Calculated properties

With r2SCAN meta-GGA, we obtain for Nb2Ti4Hf (R-3m, No. 166) a mean Bader charge (Hf) of -0.27 e, a mean Bader charge (Ti) of 0.49 e and a mean Bader charge (Nb) of -0.85 e.
With r2SCAN+rVV10, we obtain for TlK3As2 (Ibam, No. 72) a mean Bader charge (K) of 0.75 e, a mean Bader charge (Tl) of 0.24 e and a mean Bader charge (As) of -1.25 e.
Calculations on AgMnTi2 (P4/mmm, No. 123) with r2SCAN meta-GGA yield a mean Bader charge (Ti) of 1.14 e, a mean Bader charge (Mn) of -1.38 e and a mean Bader charge (Ag) of -0.90 e.
With r2SCAN meta-GGA, we obtain for Cu3Hf2 (I4/mmm, No. 139) a mean Bader charge (Hf) of 1.35 e and a mean Bader charge (Cu) of -0.90 e.
With r2SCAN meta-GGA, we obtain for GaMnV (P6_3/mmc, No. 194) a mean Bader charge (V) of 0.73 e, a mean Bader charge (Mn) of 0.09 e and a mean Bader charge (Ga) of -0.81 e.
With r2SCAN meta-GGA, we obtain for Al3Pd4La2Ca (P-4m2, No. 115) a mean Bader charge (Ca) of 1.25 e, a mean Bader charge (La) of 1.54 e, a mean Bader charge (Pd) of -1.88 e and a mean Bader charge (Al) of 1.07 e.
Calculations on IrGdRb2O6 (Fm-3m, No. 225) with r2SCAN meta-GGA yield a mean Bader charge (Rb) of 0.85 e, a mean Bader charge (Gd) of 2.17 e, a mean Bader charge (Ir) of 2.46 e and a mean Bader charge (O) of -1.05 e.
With r2SCAN meta-GGA, we obtain for Ag2CuY8 (Cm, No. 8) a mean Bader charge (Y) of 0.83 e, a mean Bader charge (Cu) of -2.47 e and a mean Bader charge (Ag) of -2.08 e.
With r2SCAN+rVV10, we obtain for VInTe3 (P2_1/m, No. 11) a mean Bader charge (In) of 0.80 e, a mean Bader charge (V) of 1.15 e and a mean Bader charge (Te) of -0.65 e.
With r2SCAN meta-GGA, we obtain for PdKBrF2 (Cmcm, No. 63) a mean Bader charge (K) of 0.89 e, a mean Bader charge (Pd) of 0.84 e, a mean Bader charge (Br) of -0.32 e and a mean Bader charge (F) of -0.71 e.
With r2SCAN meta-GGA, we obtain for CdMgBaF6 (Imma, No. 74) a mean Bader charge (Ba) of 1.75 e, a mean Bader charge (Mg) of 1.79 e, a mean Bader charge (Cd) of 1.52 e and a mean Bader charge (F) of -0.84 e.
With r2SCAN+U+rVV10, we obtain for MoOCl3 (molybdenum trichloride oxide) (P2_1/c, No. 14) a mean Bader charge (Mo) of 2.24 e, a mean Bader charge (O) of -0.68 e and a mean Bader charge (Cl) of -0.52 e.
With r2SCAN+rVV10, we obtain for Bi4Pb7Se13 (C2/m, No. 12) a mean Bader charge (Pb) of 0.95 e, a mean Bader charge (Bi) of 1.14 e and a mean Bader charge (Se) of -0.86 e.
With r2SCAN meta-GGA, we obtain for FeScP (P-62m, No. 189) a mean Bader charge (Sc) of 1.55 e, a mean Bader charge (Fe) of 0.01 e and a mean Bader charge (P) of -1.55 e.
Calculations on C11H18Cl3N2NbO2 (P-1, No. 2) with r2SCAN+rVV10 yield a mean Bader charge (N) of -0.74 e, a mean Bader charge (H) of 0.07 e, a mean Bader charge (Nb) of 2.36 e, a mean Bader charge (C) of 0.20 e, a mean Bader charge (O) of -1.14 e and a mean Bader charge (Cl) of -0.64 e.
With r2SCAN meta-GGA, we obtain for Mo2W3Nb2 (C2/m, No. 12) a mean Bader charge (Nb) of 0.70 e, a mean Bader charge (W) of -0.30 e and a mean Bader charge (Mo) of -0.25 e.
Calculations on Pd6MgSc5 (Immm, No. 71) with r2SCAN meta-GGA yield a mean Bader charge (Sc) of 1.60 e, a mean Bader charge (Mg) of 1.56 e and a mean Bader charge (Pd) of -1.60 e.
With r2SCAN meta-GGA, we obtain for CaLaMg2Au4 (R-3m) a mean Bader charge (Ca) of 1.41 e, a mean Bader charge (La) of 1.62 e, a mean Bader charge (Mg) of 1.52 e and a mean Bader charge (Au) of -1.52 e.
Calculations on NaSnAsSe3 (P21/m) with r2SCAN+rVV10 yield a mean Bader charge (Na) of 0.85 e, a mean Bader charge (Sn) of 0.94 e, a mean Bader charge (As) of 0.63 e and a mean Bader charge (Se) of -0.81 e.
With r2SCAN meta-GGA, we obtain for Co2Zr6Sc (Immm, No. 71) a mean Bader charge (Sc) of 0.95 e, a mean Bader charge (Zr) of 0.46 e and a mean Bader charge (Co) of -1.85 e.
With r2SCAN meta-GGA, we obtain for Zn2CuPt3Mg3 (P-62m, No. 189) a mean Bader charge (Mg) of 1.60 e, a mean Bader charge (Pt) of -1.50 e, a mean Bader charge (Cu) of -0.78 e and a mean Bader charge (Zn) of 0.24 e.
Calculations on La2In3Sn3 (Pmmm) with r2SCAN meta-GGA yield a mean Bader charge (La) of 1.29 e, a mean Bader charge (In) of -0.27 e and a mean Bader charge (Sn) of -0.59 e.
Calculations on Al3Zr10Sb3 (P-62m, No. 189) with r2SCAN meta-GGA yield a mean Bader charge (Zr) of 0.97 e, a mean Bader charge (Al) of -1.41 e and a mean Bader charge (Sb) of -1.81 e.
With r2SCAN+rVV10, we obtain for ZnCaRb2As2 (Ibam, No. 72) a mean Bader charge (Rb) of 0.72 e, a mean Bader charge (Ca) of 1.34 e, a mean Bader charge (Zn) of 0.45 e and a mean Bader charge (As) of -1.62 e.
Calculations on Ga12NiNd2 (P4/nbm, No. 125) with r2SCAN meta-GGA yield a mean Bader charge (Nd) of 1.44 e, a mean Bader charge (Ni) of -0.58 e and a mean Bader charge (Ga) of -0.19 e.
Calculations on Pd3SrP2 (C2/m, No. 12) with r2SCAN meta-GGA yield a mean Bader charge (Sr) of 1.40 e, a mean Bader charge (Pd) of -0.18 e and a mean Bader charge (P) of -0.44 e.
Calculations on IrMoTaZr (F-43m, No. 216) with r2SCAN meta-GGA yield a mean Bader charge (Zr) of 1.55 e, a mean Bader charge (Ta) of 1.03 e, a mean Bader charge (Mo) of -0.52 e and a mean Bader charge (Ir) of -2.07 e.
Calculations on Y2AuC (P63/mmc) with r2SCAN meta-GGA yield a mean Bader charge (Y) of 1.76 e, a mean Bader charge (Au) of -1.26 e and a mean Bader charge (C) of -2.27 e.
Calculations on Al4Pt4Y3 (Immm, No. 71) with r2SCAN meta-GGA yield a mean Bader charge (Y) of 1.76 e, a mean Bader charge (Pt) of -3.03 e and a mean Bader charge (Al) of 1.71 e.
With r2SCAN meta-GGA, we obtain for Al2Co5GeB2 (P4/mbm, No. 127) a mean Bader charge (Co) of -0.60 e, a mean Bader charge (Al) of 2.11 e, a mean Bader charge (Ge) of -0.01 e and a mean Bader charge (B) of -0.61 e.
Calculations on LaSn3S6 (P21/m) with r2SCAN+rVV10 yield a mean Bader charge (La) of 1.90 e, a mean Bader charge (Sn) of 1.36 e and a mean Bader charge (S) of -1.00 e.
Calculations on Rh2SrSb (R-3m, No. 166) with r2SCAN meta-GGA yield a mean Bader charge (Sr) of 1.41 e, a mean Bader charge (Rh) of -0.70 e and a mean Bader charge (Sb) of -0.01 e.